First-principles data

| Crystal | Symmetry | System | Theory | Remark | Refractive index | Birefringence | experimental value |
|---|---|---|---|---|---|---|---|
| hambergite (Be2BO4H) | - | - | DFT (PBE) | of the electrons alone, at long wavelengths | 1.62 | 0.0825 | refractive index = 1.591 (hambergite, at 589 nm, single tabulated index), size of the birefringence = 0.072 (hambergite, single crystal, at 589 nm) |
| rhombohedral antimony telluride | - | based on the r²SCAN-rVV10 crystal structure | r²SCAN+rVV10 with independent particles and r²SCAN+rVV10's gap | at long wavelengths | 6.49 | 0.656 | refractive index = 9 (trigonal) |
| t-zirconia | - | - | r²SCANh | of the electrons alone, at long wavelengths | 2.20 | 0.117 | ZrO2 (phase not stated): size of the birefringence = 0.07; ZrO2 (tetragonal, P42/nmc): refractive index = 2.05 (film, visible region, approximate) |
| zinc-blende ZnS | F-43m, no. 216 | - | revPBE+D3 | of the electrons alone, at long wavelengths | 2.41 | 0.000 | refractive index = 2.4 (zincblende, 300 K); ZnS (wurtzite, P63mc): size of the birefringence = 0.004 (single crystal, at 1400 nm) |
| BiSbTeSe2 | R3m, no. 160 | - | revPBE+D3 | of the electrons alone, at long wavelengths | 5.82 | 0.783 | - |
| ZnEr2BaO5 | Pnma, no. 62 | - | hybrid DFT (HSE06) | of the electrons alone, at long wavelengths | 1.99 | 0.0152 | - |
| KIO4 | I41/a | - | hybrid DFT (HSE06) | of the electrons alone, at long wavelengths | 1.57 | 0.0227 | refractive index = 1.6205 (tetragonal, at 589 nm) |
| orthorhombic perovskite lanthanum gallate | - | - | HSE06+D3 | of the electrons alone, at long wavelengths | 2.09 | 0.0333 | - |
| rock-salt potassium bromide | - | - | RPBE | of the electrons alone, at long wavelengths | 1.53 | 0.000 | refractive index = 1.537 (long-wavelength limit, n infinity) |
| perovskite terbium manganite | - | based on the r²SCAN-rVV10 crystal structure | hybrid DFT (HSE06) | on the structure from r²SCAN+rVV10, of the electrons alone, at long wavelengths | 2.23 | 0.0952 | - |
| rock-salt lead selenide | Fm-3m, no. 225 | - | r²SCAN0 | of the electrons alone, at long wavelengths | 3.80 | 0.000 | refractive index = 4.65 (at 1240 nm) |
| NaCl (sodium chloride) | - | r2SCAN-optimized structure | r²SCAN with independent particles and r²SCAN's gap, at long wavelengths | - | 1.61 | 0.000 | refractive index = 1.49 (infrared) |
| monoclinic samarium niobate | - | based on the r²SCAN-rVV10 crystal structure | DFT (r2SCAN) | of the electrons alone, at long wavelengths | 2.12 | 0.111 | - |
| cryolite (sodium hexafluoroaluminate) | - | - | r²SCANh | of the electrons alone, at long wavelengths | 1.35 | 0.00159 | refractive index = 1.32 (at 550 nm), size of the birefringence = 0.001 (cryolite, monoclinic, at 589 nm, maximum birefringence) |
| rock-salt lead telluride | Fm-3m, no. 225 | - | revPBE+D3 | of the electrons alone, at long wavelengths | 5.30 | 0.000 | refractive index = 5.5 (at 10600 nm, 298 K) |
| rhombohedral boron carbide | R-3m, no. 166 | - | r²SCAN+D3 | of the electrons alone, at long wavelengths | 2.80 | 0.280 | refractive index = 3.231 (trigonal, at 589 nm) |